First-principles data

According to DFT (PBEsol), Sc4Te7Se in Cm has an electronic density of states near the Fermi level (within about 0.4 eV) of 0.359 states/eV per atom, a G_VRH of 34.34 GPa, a Young's modulus (Voigt–Reuss–Hill average) of 86.48 GPa, a max. Γ phonon freq. (computed cell) of 246.3 cm⁻¹, an alloy formation enthalpy from the Immm parent compounds ScTe₂ and ScSe₂ of 7.431 meV atom⁻¹ and a polycrystalline Poisson's ratio ν (Hill average) of 0.259.